First-principles data

Calculations on the Ta$_{2}$WC$_{3}$ (001) surface (I4/mmm) (19.8 Å film) with LDA (VWN) (remark: doubtful: it includes the strain energy of another functional's geometry) yield a surface energy of 1.72 J/m².

With rSCAN, we obtain for the SrMg$_{2}$As$_{2}$ (10-11) surface (P-3m1) (10.1 Å film) (remark: doubtful: it includes the strain energy of another functional's geometry) a surface energy of 0.54 J/m².

Calculations on the BaAu$_{3}$Si (11-20) surface (R3m) (16.9 Å film) with r2SCAN+SOC (remark: doubtful: it includes the strain energy of another functional's geometry) yield a surface energy of 0.83 J/m².

Calculations on HfZrTi$_{2}$Nb$_{4}$Ge$_{4}$ (Amm2) with MACE-MPA-0 (machine-learned potential) yield an energy of formation of -0.59 eV per atom.

Calculations on a film, in (10-10) orientation, of Mg$_{3}$RhCu$_{2}$In$_{3}$ (about 13 Å thick (on the ordered crystal's own axes), with Cd for the outermost In) with HSE06 yield a density of states within about 0.2 eV of the Fermi level of 0.330 states/eV per atom.

Calculations on Ca substituting for Sr ($\mathrm{Ca_{Sr}}$) in CrB-type strontium monogermanide (Cmcm) (1 in 16) with r2SCAN yield a lattice constant a of 4.813 Å, a lattice constant b of 11.33 Å, a lattice constant c of 4.189 Å, a mean distance from the doped site to its 15 nearest neighbours of 3.670 Å and a change in volume per atom of -0.905 %.

With HSE06, we obtain for Fe2Si8As3P5 (P1) an energy of formation of -0.15 eV per atom.

Calculations on AgCuF$_{6}$ (C2) with PBEsol+DMFT yield a largest lasting moment of a d shell in the paramagnet of 0.271 μB and a largest instantaneous moment of a d shell of 0.962 μB.

With HISS, we obtain for the (101) surface of Zr2N2O (I4/mmm) (3.8 Å film) an electron affinity of 1.63 eV.

With PBEsol, we obtain for La$_{4}$RuZn$_{2}$ (C2/m) a density of states within about 0.4 eV of the Fermi level of 0.890 states/eV per atom.

With rVV10, we obtain for InAlSe$_{3}$ (R3m) a lattice constant a of 3.994 Å, a lattice constant c of 28.80 Å, a density of 4.742 g/cm³, a mean distance to the nearest neighbour of 2.529 Å and a mean spacing of the layers of 9.600 Å.

Calculations on In substituting for Si ($\mathrm{In_{Si}}$) in CrB-type yttrium monosilicide (1 in 16) with LDA (remark: doubtful: it includes the strain energy of another functional's geometry) yield a substitution energy of 1.06 eV.